Calculated properties

At the r2SCAN+rVV10 level, the reaction RuO4 → RuO3* + O* at a full inhibitor layer of methanethiol (bound by MeSH → CH3S* + ½ H2; 6.3 per nm²) on clean Ru(0001) (slab cell with a surface area of 1.57 nm²) (remark: not checked against measurements; an unconfirmed saddle; other bonds change too; the inhibitors move aside, over an unknown barrier) shows a transition-state energy (relative to the separated reactants) of -3.09 eV and a shift of the transition-state energy by the inhibitor (inhibited less uninhibited surface, each at its best site) of 2.18 eV. At the rev-vdW-DF2//r2SCAN+rVV10 level, the reaction HfCl4 → HfCl3* + Cl* at a full inhibitor layer of 1,3-dimethylimidazol-2-ylidene (bound by IMe → C5H7N2* + ½ H2; 3.4 per nm²), less one molecule per cell, on bare W(110) (1.48 nm² cell) (remark: not checked against measurements) shows a transition-state energy (relative to the separated reactants) of -2.09 eV, a shift of the transition-state energy by the inhibitor (inhibited less uninhibited surface, each at its best site) of 0.53 eV and a reaction energy (from the separated reactants to the adsorbed products) of -2.23 eV. At the r2SCAN+rVV10 level, the reaction O-[C4H12NSi]* + CoCp2 → O-Co(C5H5)* + [C4H12NSi]C5H5 (CoCp2 = bis(cyclopentadienyl)cobalt) at a full inhibitor layer of bis(dimethylamino)dimethylsilane (bound by SiMe2(NMe2)2 + H* → SiC4H12N* + C2H7N; 0.7 per nm²) on model SiOCH: methylated a-SiO₂, 2.8 Si-CH₃ nm⁻², 1.4 OH nm⁻² (slab cell with a surface area of 1.45 nm²) (remark: not checked against measurements; from a constrained structure, not a true saddle; one patch of a glass that a learned potential made; the slab may have a lower form) shows a transition-state energy (relative to the separated reactants) of 3.74 eV and an activation barrier (from the adsorbed state) of 4.35 eV. At the r2SCAN+rVV10 level, the reaction O-H* + MoO2Cl2 → O-MoO2Cl* + HCl at a full inhibitor layer of 1,2,4-triazole (bound by triazole + OH* → C2H2N3* + H2O; 2.7 per nm²), less one molecule per cell, on amorphous Al₂O₃ surface bearing 7.2 OH groups per nm² (slab cell with a surface area of 1.11 nm²) (remark: not checked against measurements; one patch of a glass that a learned potential made; the slab has a lower form) shows a transition-state energy (relative to the separated reactants) of -0.77 eV, an activation barrier (from the adsorbed state) of 0.66 eV and a reaction energy (from the separated reactants to the separated products) of -0.74 eV. According to r2SCAN+rVV10, the reaction N-H* + RuCp2 → N-Ru(C5H5)* + CpH (RuCp2 = bis(cyclopentadienyl)ruthenium) at a full inhibitor layer of acetylacetone (enol) (bound by Hacac + NH2* → C5H7O2* + NH3; 3.4 per nm²) on NH₂/NH-terminated amorphous Si₃N₄ (4.3 NH₂/nm², 4.3 NH/nm²) (slab cell with a surface area of 1.16 nm²) (remark: not checked against measurements; from a constrained structure, not a true saddle; its edge-sharing tetrahedra may be unusually reactive; one patch of a glass that a learned potential made; the slab has a lower form) has a transition-state energy (relative to the separated reactants) of 5.62 eV, an activation barrier (from the adsorbed state) of 6.26 eV and a shift of the transition-state energy by the inhibitor (inhibited less uninhibited surface, each at its best site) of 3.86 eV. At the r2SCAN+rVV10 level, the reaction O-H* + Ru(EtCp)2 → O-Ru(EtCp)* + EtCpH (Ru(EtCp)2 = bis(ethylcyclopentadienyl)ruthenium) at a full inhibitor layer of aniline (bound by aniline + OH* → C6H6N* + H2O; 4.2 per nm²) on amorphous HfO₂ surface bearing 6.7 OH groups per nm² (slab cell with a surface area of 1.19 nm²) (remark: not checked against measurements; from a constrained structure, not a true saddle; one patch of a glass that a learned potential made) shows a transition-state energy (relative to the separated reactants) of 4.66 eV, an activation barrier (from the adsorbed state) of 5.44 eV and a shift of the transition-state energy by the inhibitor (inhibited less uninhibited surface, each at its best site) of 3.98 eV. According to optB88-vdW//r2SCAN+rVV10, the reaction [C4H9S]* + SiH3(NiPr2) → NiPr2* + [C4H9S]SiH3 (SiH3(NiPr2) = (diisopropylamino)silane) at a full inhibitor layer of butanethiol (bound by BuSH → C4H9S* + ½ H2; 6.1 per nm²), less one molecule per cell, on bare Cu(111) (1.48 nm² cell) (remark: not checked against measurements; a surface atom is drawn up, over an unknown barrier; from a constrained structure, not a true saddle) has a transition-state energy (relative to the separated reactants) of 2.55 eV and an activation barrier (from the adsorbed state) of 3.30 eV.